{"formula": "Cs3PoSe", "sg": "P-6", "case": "neutral Po vacancy (site 2 of 2), 30-atom cell, from the pure elements", "xc": "revTPSS", "remark": "doubtful: it includes the strain energy of another functional's geometry", "defect formation enthalpy ΔHf [eV]": 2.56}
{"formula": "BiSn4Te5", "sg": "R-3m, No. 166", "case": "neutral V(Te) (site 1 of 3), 30-atom supercell, referenced to the pure elements", "xc": "SevenNet-0 (machine-learned potential)", "defect formation enthalpy ΔHf [eV]": 1.59}
{"formula": "Zn2CdBe2Se5", "sg": "R3m, No. 160", "case": "neutral V(Se) (next to 1 Be and 3 Zn), 40-atom supercell, referenced to the pure elements", "xc": "OFR2", "remark": "doubtful: it includes the strain energy of another functional's geometry", "defect formation enthalpy ΔHf [eV]": 3.96}
{"formula": "BiHgBaRb", "sg": "F-43m, No. 216", "case": "neutral Ba(Rb), 32-atom supercell, referenced to the pure elements", "xc": "SevenNet-0 (machine-learned potential)", "defect formation enthalpy ΔHf [eV]": -1.27}
{"formula": "ordered GaP0.875As0.125", "sg": "R3, No. 146", "case": "neutral As(Ga) (site 3 of 4), 32-atom supercell, referenced to the pure elements", "xc": "DFT (PBEsol)", "defect formation enthalpy ΔHf [eV]": 1.34}
{"formula": "TaHf3Se8", "sg": "P-3m1, No. 164", "case": "neutral V(Hf) (site 2 of 2), 36-atom supercell, referenced to the pure elements", "xc": "PET-OMAD-S (machine-learned potential)", "remark": "doubtful: it includes the strain energy of another functional's geometry", "defect formation enthalpy ΔHf [eV]": 7.17}
{"formula": "Ni6CoGe4", "sg": "P3m1, No. 156", "case": "neutral V(Ge) (next to 8 Ni), 33-atom supercell, referenced to the pure elements", "xc": "r2SCAN+rVV10", "remark": "doubtful: it includes the strain energy of another functional's geometry", "defect formation enthalpy ΔHf [eV]": 2.82}
{"formula": "Ag2Pd9Sc", "sg": "P4/mmm, No. 123", "case": "neutral Sc(Pd) (site 3 of 4), 24-atom supercell, referenced to the pure elements", "xc": "OFR2", "remark": "doubtful: it includes the strain energy of another functional's geometry", "defect formation enthalpy ΔHf [eV]": -2.60}
{"formula": "In2Al5As4Sb3", "sg": "Cm", "case": "neutral In vacancy (next to 3 As and 1 Sb), 42-atom cell, from the pure elements", "xc": "DFT (r2SCAN)", "remark": "doubtful", "defect formation enthalpy ΔHf [eV]": 1.40}
{"formula": "In3Al2Sb5", "sg": "Cm", "case": "neutral In-on-Sb antisite (site 3 of 3), 30-atom cell, from the pure elements", "xc": "DFT (r2SCAN)", "defect formation enthalpy ΔHf [eV]": 1.97}
{"formula": "Sn2Ca7GeN2", "sg": "Cmmm, No. 65", "case": "neutral Sn(Ca) (site 1 of 4), 24-atom supercell, referenced to the pure elements", "xc": "DFT (PBEsol)", "defect formation enthalpy ΔHf [eV]": 1.45}
{"formula": "AlPS2Se2", "sg": "P222, No. 16", "case": "neutral V(S), 24-atom supercell, referenced to the pure elements", "xc": "r2SCAN+D3(BJ)-ATM", "remark": "doubtful: it includes the strain energy of another functional's geometry", "defect formation enthalpy ΔHf [eV]": 2.10}
{"formula": "La2ZnPtO6", "sg": "R-3", "case": "neutral La vacancy, 30-atom cell, from the pure elements", "xc": "MACE-MPA-0 (machine-learned potential)", "defect formation enthalpy ΔHf [eV]": 9.89}
{"formula": "Hf4SSe6Te", "sg": "Cm", "case": "neutral Te-on-Se antisite (site 4 of 6), 36-atom cell, from the pure elements", "xc": "r2SCAN+D3(BJ)", "defect formation enthalpy ΔHf [eV]": 0.91}
{"formula": "Ti5TaO12", "sg": "C2/m, No. 12", "case": "neutral V(Ti) (site 3 of 3), 36-atom supercell, referenced to the pure elements", "xc": "DFT (r2SCAN)", "defect formation enthalpy ΔHf [eV]": 10.21}
{"formula": "MgLiCsS2", "sg": "C2/m, No. 12", "case": "neutral V(Mg), 30-atom supercell, referenced to the pure elements", "xc": "DFT (r2SCAN)", "defect formation enthalpy ΔHf [eV]": 6.07}